Q: What does DFT-r2SCAN give for an O atom (bonded to 1 In, 1 Ga and 2 Zn; 3.15 Å from the defect) at interstitial H (charge -1; as H on metal; nearest metals Ga at 1.6 Å, Zn at 1.7 Å, In at 2.9 Å, Zn at 3.0 Å and Zn at 3.5 Å) in non-crystalline InGaZnO4 (remark: not checked against measurements; a learned potential made the glass; usually not the lowest form at this charge; includes a lasting rearrangement of the glass; without the cell's charged background, about 0.2 eV higher per unit of positive charge; with the core hole its sign may differ)?
A: The O 1s BE shift (initial state only) vs. mean O BE of the defect-free film is 0.00 eV and the defect-induced initial-state shift in the O 1s binding energy of the same atom is -0.04 eV.